First-principles data

| compound | space group | case | theory | remark | result | observed |
|---|---|---|---|---|---|---|
| Al1 Sb1 | Cmcm, #63 | - | DFT (PBEsol) | - | density 5.373 g/cm³; mean distance to the nearest neighbour 2.804 Å; lattice constant a 5.609 Å; lattice constant b 6.316 Å; lattice constant c 5.189 Å; shortest distance from Al to another atom 2.804 Å | Al1 Sb1 (F-43m): density 4218 kg/m³, or 4.218 g/cm³ (298 K) |
| B20 FeSi | - | under uniaxial strain of -1.5% in the [110] direction | HSE06 hybrid DFT | - | density 6.681 g/cm³; mean distance to the nearest neighbour 2.235 Å; shortest distance from Fe to its first shell of neighbours 2.225 Å; longest distance from Fe to its first shell of neighbours 2.695 Å; mean transverse strain 0.320 % | unstrained FeSi (cubic, P213): density 6.1 g/cm³ (298 K) |
| As9 Cs2 Rb1 Zn12 | Cmmm, #65 | - | DFT (PBEsol) | - | density 5.609 g/cm³; mean distance to the nearest neighbour 2.651 Å; lattice constant a 5.852 Å; lattice constant b 17.55 Å; lattice constant c 10.43 Å; mean distance from the Zn site to its 9 nearest neighbours 2.798 Å | - |
| SrPbSCl2 | P2/m | - | r2SCAN+rVV10 | - | density 4.520 g/cm³; mean distance to the nearest neighbour 2.888 Å; lattice constant a 7.436 Å; lattice constant b 4.301 Å; lattice constant c 9.468 Å; β of the conventional cell 105.1 ° | - |
| Ge1 In1 | F-43m, #216 | - | r2SCAN meta-GGA | - | density 5.371 g/cm³; mean distance to the nearest neighbour 2.660 Å; lattice constant a 6.143 Å; mean distance from the In site to its 4 nearest neighbours 2.660 Å | - |
| C4 Fe3 Mn1 | Pmm2, #25 | - | DFT (PBEsol) | - | density 7.471 g/cm³; mean distance to the nearest neighbour 1.899 Å; lattice constant a 2.693 Å; lattice constant b 3.375 Å; lattice constant c 6.615 Å; mean distance from the C site to its 2 nearest neighbours 1.924 Å | - |
| Bi1 Hf1 K1 O6 Ti1 | F-43m, #216 | - | r2SCAN meta-GGA | - | density 7.422 g/cm³; mean distance to the nearest neighbour 2.131 Å; lattice constant a 7.992 Å; mean distance from the Bi site to its 12 nearest neighbours 2.826 Å | - |
| C22H24O4 | P-1, #2 | - | r2SCAN+D3(BJ) | - | density 1.292 g/cm³; mean distance to the nearest neighbour 1.173 Å; lattice constant a 5.900 Å; lattice constant b 10.20 Å; lattice constant c 15.15 Å; mean distance from the O site to its 2 nearest neighbours 1.379 Å | - |
| Ca2WO4 | I4/mmm | - | r2SCAN meta-GGA | - | density 5.928 g/cm³; mean distance to the nearest neighbour 2.055 Å; lattice constant a 3.871 Å; lattice constant c 12.27 Å; mean distance from the W site to its 6 nearest neighbours 1.985 Å | - |
| Cr3 Ir13 | Amm2, #38 | - | r2SCAN meta-GGA | doubtful: two programs disagree under PBEsol | density 19.75 g/cm³ | - |
| Hg2 S5 Se1 Zn4 | P3m1, #156 | - | r2SCAN meta-GGA | - | density 5.651 g/cm³; mean distance to the nearest neighbour 2.389 Å; lattice constant a 3.931 Å; lattice constant c 19.80 Å; mean distance from the Zn site to its 4 nearest neighbours 2.371 Å | - |
| Ag1 Al1 Ge1 O4 | C2, #5 | - | HSE06 hybrid DFT | - | density 4.439 g/cm³; mean distance to the nearest neighbour 1.823 Å; lattice constant a 7.167 Å; lattice constant b 23.55 Å; lattice constant c 5.078 Å; β of the conventional cell 134.7 ° | - |